Calculated properties

According to rev-vdW-DF2, an antiparallel bilayer of MgCl2 sliding from AbC AcB to AbC BaC stacking (sites lettered from the bottom, anions in capitals) (remark: not checked against measurements) has a lattice constant (fixed at the monolayer value) of 3.633 Å, a change in the electrostatic potential rise from the vacuum below to the vacuum above of 18.3 mV, an out-of-plane 2D switchable polarisation (magnitude of ΔP<sub>z</sub>/2) of 0.081 pC/m, a peak shear stress between the layers of 197 MPa, a monolayer (1L) 2D stiffness C11 of 41.2 N/m and a monolayer (1L) 2D stiffness C12 of 9.5 N/m. According to DFT-PBEsol, Hf segregated to the coincidence interface between Mo(110) and Ru(0001) (interfacial solute density of one atom per 1.05 nm², 15:16 surface cells in coincidence at 24.7°, ruthenium layer strained by 3% and 0.9%) (remark: the same calculation in r2SCAN missed its lab check; an idealized interface, with no sites tried inside the Ru) has a Rice-Wang change in cleavage work per impurity atom (negative when embrittling), impurity left on the Mo side of the cleaved interface of -0.42 eV. At the ωB97M-V//ωB97X-D3(BJ) level, the ligand-exchange channel of the gas-phase Nb(CH<sub>3</sub>)<sub>3</sub>Cl<sub>2</sub> + SiH<sub>3</sub>N(CH<sub>3</sub>)<sub>2</sub> reaction leading to Nb(N(CH<sub>3</sub>)<sub>2</sub>)(CH<sub>3</sub>)<sub>2</sub>Cl<sub>2</sub> + SiH<sub>3</sub>CH<sub>3</sub> (remark: not checked against measurements) shows an enthalpy of reaction at 298 K of -78.3 kJ mol⁻¹, a reaction free energy ΔG at 100 °C and 1 bar of -71.8 kJ mol⁻¹, a reaction free energy ΔG at 200 °C and 1 bar of -70.0 kJ mol⁻¹, a reaction free energy ΔG at 300 °C and 1 bar of -68.2 kJ mol⁻¹ and a reaction free energy ΔG at 400 °C and 1 bar of -66.4 kJ mol⁻¹. At the B3LYP-D4/C-PCM level, the second saddle point on the aqueous OH⁻ cleavage path of the Ge-Ge bond of Ge(GeH<sub>3</sub>)(OH)<sub>2</sub>-GeH<sub>3</sub> (cluster model of germanium) (1 further explicit water, etchant at 1 mol/L, associative path; at this point: Ge-Ge breaks) shows a germanium–germanium separation along the bond to the leaving group of 3.327 Å and a magnitude of the imaginary frequency ν‡ of 42 cm⁻¹. At the r2SCAN+rVV10 level, an Al atom (bonded to 2 C and Cl, and to As of the surface) of intact adsorbed AlMe2Cl on bare GaAs(110) (coverage 0.74 per nm²) shows a d<sub>min</sub>(Al–C) of 1.95 Å, a maximum bond distance r<sub>max</sub>(Al–C) of 1.97 Å, an interatomic distance between bonded Al and Cl atoms of 2.29 Å, a length of the Al-As bond to the substrate of 2.55 Å and a height above the topmost non-hydrogen atom of the adsorbate-free surface of 1.8 Å. At the ωB97X-D3(BJ) level, an intermediate of the gas-phase ligand exchange Co(tmeda)Cl2 + AlH(CH3)2 → CoH(tmeda)Cl + Al(CH3)2Cl (quartet, with both the old and the new bonds; tmeda: tetramethylethylenediamine) shows an aluminum–chlorine distance for the bond that the reaction forms of 2.26 Å and a Mayer bond order of the Al–Cl bond formed in the reaction of 0.69. At the G0W0@ωB97X-D3(BJ)//ωB97X-D3(BJ) level, gaseous BiOCl (name: chlorooxobismuth) (remark: not checked against measurements) shows a negative of the energy of occupied level 2 relative to vacuum, counted from the highest, degenerate levels grouped of 10.7 eV, a negative of the energy of occupied level 3 relative to vacuum, counted from the highest, degenerate levels grouped of 10.9 eV, a negative of the energy of occupied level 4 relative to vacuum, counted from the highest, degenerate levels grouped of 12.0 eV, a negative of the energy of occupied level 5 relative to vacuum, counted from the highest, degenerate levels grouped of 12.1 eV, a negative of the energy of occupied level 6 relative to vacuum, counted from the highest, degenerate levels grouped of 12.8 eV and a negative of the energy of occupied level 7 relative to vacuum, counted from the highest, degenerate levels grouped of 18.6 eV. At the RPBE level, Ag at the [1-100](11-22) STGB in hcp Ru (tilt axis [1-100], boundary plane (11-22)) (one solute per 0.95 nm² of boundary area) (remark: the same calculation in r2SCAN missed its lab check) shows an impurity segregation energy from substitutional solution in bulk ruthenium, energetically most favourable site (negative if bound) of -0.45 eV.